Calculated properties

PBEsol predicts that a (1 0 0) slab of IrNiGaBi [#31] (t_film = 3.9 Å) has a density of states within about 0.2 eV of the Fermi energy of 0.610 states/eV per atom.
PBEsol predicts that a (1 1 0) slab of TiCrN2 [#123] (t_film = 4.2 Å) has a density of states within about 0.2 eV of the Fermi energy of 0.517 states/eV per atom, a spin polarization near the Fermi level of 18.48 % and a largest atomic spin magnetic moment of 1.637 μB.
LDA gives a (0 1 0) slab of zeta-Fe2N-type CV2 (t_film = 11.4 Å) a density of states within about 0.2 eV of the Fermi energy of 0.811 states/eV per atom.
LDA predicts that the (100) surface of Hf4CN [Cmmm] (7.6 Å film) has a density of states within about 0.2 eV of the Fermi energy of 0.740 states/eV per atom.
LDA predicts that a (0 0 1) slab of Al [#225] (t_film = 10.0 Å) (remark: doubtful) has a density of states within about 0.2 eV of the Fermi energy of 0.430 states/eV per atom.
r²SCAN+rVV10 gives beta-H2CoO2 (remark: doubtful: the average over energy may be far from the value at the Fermi level itself, and can even change the other way) a density of states within about 0.2 eV of the Fermi energy of 1.011 states/eV per atom.
PBE gives a (11-20) film of Bi (around 9 Å in thickness) (remark: doubtful) a density of states within about 0.2 eV of the Fermi energy of 0.265 states/eV per atom.
PBEsol gives B2 CoAl a density of states within about 0.2 eV of the Fermi energy of 0.424 states/eV per atom and a mean Fermi velocity ⟨v_F⟩ of 3.221 10⁵ m/s.
PBE predicts that a sheet of 1T-TiSe2 (layer count 1) has a density of states within about 0.2 eV of the Fermi energy of 0.305 states/eV per atom.
r²SCAN gives a (1 1 0) slab of full-Heusler VMn2Al (t_film = 8.1 Å) (remark: doubtful) a density of states within about 0.2 eV of the Fermi energy of 0.566 states/eV per atom, a spin polarization near the Fermi level of -2.77 % and a largest atomic spin magnetic moment of 3.214 μB.
LDA gives a (0 1 0) slab of PtPdSi2 [#31] (t_film = 5.5 Å) a density of states within about 0.2 eV of the Fermi energy of 0.656 states/eV per atom.
Experiment gives Fe0.5Ni0.5 (alloy, Fm-3m) an ordered moment of 2.54 μB (single crystal, for Fe, 300 K, disordered, neutron scattering). LDA predicts that NiFe [Pmmn] has a density of states within about 0.2 eV of the Fermi energy of 1.081 states/eV per atom, a mean Fermi velocity ⟨v_F⟩ of 2.418 10⁵ m/s, a spin polarization near the Fermi level of -16.86 % and a largest atomic spin magnetic moment of 2.325 μB.
r²SCAN gives a (0 0 1) slab of pyrite-type NiS2 [#205] (t_film = 5.5 Å) (remark: doubtful) a density of states within about 0.2 eV of the Fermi energy of 0.379 states/eV per atom.
r²SCAN gives RuCoSi2 [#4] a density of states within about 0.2 eV of the Fermi energy of 0.072 states/eV per atom, a spin polarization near the Fermi level of 37.07 % and a largest atomic spin magnetic moment of 1.020 μB.
PBE predicts that the (010) surface of TiNbO4 [Cmmm] (13.7 Å film) has a density of states within about 0.2 eV of the Fermi energy of 0.589 states/eV per atom.
PBEsol gives a (11-20) film of TaN (around 7 Å in thickness) a density of states within about 0.2 eV of the Fermi energy of 0.539 states/eV per atom.
PBEsol predicts that the (001) surface of Sr2CuO3 [Immm] (18.8 Å film) (remark: doubtful) has a density of states within about 0.2 eV of the Fermi energy of 0.113 states/eV per atom.
PBE predicts that InAlCTe [#160] has a density of states within about 0.2 eV of the Fermi energy of 0.271 states/eV per atom and a mean Fermi velocity ⟨v_F⟩ of 7.274 10⁵ m/s.
WC gives a (1 0 0) slab of NiCu6 [#12] (t_film = 8.4 Å) a density of states within about 0.2 eV of the Fermi energy of 0.447 states/eV per atom.
PBEsol predicts that a (10-10) slab of HfTa2C3 [#164] (t_film = 8.3 Å) has a density of states within about 0.2 eV of the Fermi energy of 0.356 states/eV per atom.
PBEsol gives a (11-20) slab of LaHg2 [#191] (t_film = 12.5 Å) a density of states within about 0.2 eV of the Fermi energy of 0.881 states/eV per atom.
PBE gives a (0 1 0) slab of PtCu2 [#71] (t_film = 9.2 Å) a density of states within about 0.2 eV of the Fermi energy of 0.576 states/eV per atom.
PBEsol gives a (0 0 1) slab of RhSn [#198] (t_film = 5.1 Å) a density of states within about 0.2 eV of the Fermi energy of 0.552 states/eV per atom.
r²SCAN predicts that LaPd2As2 [I4/mmm] has a density of states within about 0.2 eV of the Fermi energy of 0.309 states/eV per atom.